DFT results

DFT (r2SCAN) predicts that Na5GdMo4O16 (I41/a) has a site moments (Gd) of 6.89 μB.